sulfur hexachloride (R$\bar{3}$, rhombohedral) / r²SCAN+rVV10 / ρ 2.48 g/cm³ / energy relative to competing phases 209 meV/atom / cohesion energy 1.66 eV/atom
Y-Mg-Zn compound YMgZn$_2$ (Fm$\bar{3}$m, cubic) / r²SCAN / ρ 5.18 g/cm³ / energy relative to competing phases -21 meV/atom / cohesion energy 2.55 eV/atom / electronic density of states at the Fermi level N(E$_F$) 0.31 per eV per atom
LaBiO$_2$Te (I4$_1$/amd, tetragonal) / r²SCAN+rVV10 / ρ 8.02 g/cm³ / energy relative to competing phases 21 meV/atom / cohesion energy 5.17 eV/atom
nitrosyl fluoride (Pnma, orthorhombic) / r²SCAN+D4 / ρ 1.91 g/cm³ / energy relative to competing phases -14 meV/atom; vs experiment: NOF (solid): density 1.719 g/cm³
potassium copper hydride (KCuH$_2$) (R$\bar{3}$m, rhombohedral) / r²SCAN+rVV10 / ρ 2.21 g/cm³ / energy relative to competing phases 192 meV/atom / cohesion energy 2.44 eV/atom
scandium gallium nitride (ScGaN$_2$) (P3m1, trigonal) / r²SCAN+rVV10 / ρ 5.10 g/cm³ / energy relative to competing phases 194 meV/atom / cohesion energy 5.50 eV/atom
Na2LiFeF6 (Fm-3m) / r²SCAN+U / ρ 3.20 g/cm³ / energy relative to competing phases 52 meV/atom
Li$_4$Sr$_3$Ge$_2$Sb$_2$ (Immm, orthorhombic) / r²SCAN+rVV10 / ρ 4.21 g/cm³ / energy relative to competing phases 39 meV/atom / cohesion energy 3.20 eV/atom
lithium copper silicide (Li$_9$Cu$_5$Si$_5$) (I$\bar{4}$, tetragonal) / GGA-PBEsol / ρ 3.69 g/cm³ / electronic density of states at the Fermi level N(E$_F$) 0.29 per eV per atom
zirconium niobium tin boride (Zr$_3$Nb$_2$Sn$_3$B) (P6$_3$/mcm, hexagonal) / r²SCAN / ρ 7.96 g/cm³ / energy relative to competing phases -31 meV/atom / cohesion energy 5.75 eV/atom / electronic density of states at the Fermi level N(E$_F$) 0.37 per eV per atom
Li$_3$SeF (Pm$\bar{3}$m, cubic) / r²SCAN+rVV10 / ρ 3.21 g/cm³ / energy relative to competing phases 56 meV/atom / cohesion energy 3.77 eV/atom
Cs2Mg2W3O12 (P213) / r²SCAN / ρ 5.41 g/cm³ / energy relative to competing phases -2 meV/atom / cohesion energy 5.86 eV/atom
titanium selenide (Ti$_3$Se$_4$) (P6$_3$/m, hexagonal) / r²SCAN / ρ 5.00 g/cm³ / energy relative to competing phases -31 meV/atom / cohesion energy 4.82 eV/atom / electronic density of states at the Fermi level N(E$_F$) 0.38 per eV per atom
double perovskite Sr$_2$ZnMoO$_6$ (I4/m, tetragonal) / r²SCAN / ρ 5.79 g/cm³ / energy relative to competing phases 3 meV/atom / cohesion energy 5.37 eV/atom
YAlSiS (P3m1, trigonal) / r²SCAN / ρ 3.22 g/cm³ / energy relative to competing phases 75 meV/atom / cohesion energy 4.93 eV/atom
Au-Zn compound Au$_2$Zn (I4/mmm, tetragonal) / r²SCAN / ρ 15.64 g/cm³ / energy relative to competing phases 4 meV/atom / cohesion energy 2.94 eV/atom / electronic density of states at the Fermi level N(E$_F$) 0.25 per eV per atom
hafnium disulfide (P6$_3$mc, hexagonal) / r²SCAN+rVV10 / ρ 5.93 g/cm³ / energy relative to competing phases -83 meV/atom / cohesion energy 6.08 eV/atom; vs experiment: HfS2 (hexagonal, P-3m1): density 6.03 g/cm³ (theoretical density)
Pt-Au-Sn compound PtAuSn$_2$ (P$\bar{3}$m1, trigonal) / r²SCAN / ρ 12.16 g/cm³ / energy relative to competing phases 12 meV/atom / cohesion energy 4.26 eV/atom / electronic density of states at the Fermi level N(E$_F$) 0.45 per eV per atom
SnBiPo (P4/nmm, tetragonal) / r²SCAN / ρ 8.71 g/cm³ / energy relative to competing phases 73 meV/atom / cohesion energy 2.60 eV/atom / electronic density of states at the Fermi level N(E$_F$) 0.40 per eV per atom
Na$_2$(BF$_4$)(BH$_4$) (P$\bar{4}$2m, tetragonal) / r²SCAN / ρ 1.87 g/cm³ / energy relative to competing phases 26 meV/atom / cohesion energy 4.04 eV/atom
Na2Li2HfTe4 (C2/m) / r²SCAN / ρ 4.94 g/cm³ / energy relative to competing phases 49 meV/atom / cohesion energy 3.39 eV/atom
CaZnGeO4 (I-4) / r²SCAN / ρ 3.86 g/cm³ / cohesion energy 4.88 eV/atom
lithium thallium antimonide (LiTlSb$_2$) (P4/mmm, tetragonal) / r²SCAN / ρ 7.35 g/cm³ / energy relative to competing phases 73 meV/atom / cohesion energy 2.38 eV/atom / electronic density of states at the Fermi level N(E$_F$) 0.30 per eV per atom
lutetium tantalum nitride (LuTaN$_2$) (P6$_3$/mmc, hexagonal) / r²SCAN / ρ 13.81 g/cm³ / energy relative to competing phases -13 meV/atom / cohesion energy 7.19 eV/atom / electronic density of states at the Fermi level N(E$_F$) 0.01 per eV per atom